Pb4SnS4Se (space group No. 107) by PBEsol => hole conductivity effective mass (directional harmonic mean) 0.271 m_e
WMoSSe3 (space group No. 31) by LDA => hole conductivity effective mass (directional harmonic mean) 0.861 m_e
SrCaSn2O6 (space group Fm-3m) by r2SCAN (remark: doubtful) => hole conductivity effective mass (directional harmonic mean) 1.070 m_e
Cs2NaTaS4 (space group No. 70) by PBE => hole conductivity effective mass (directional harmonic mean) 3.019 m_e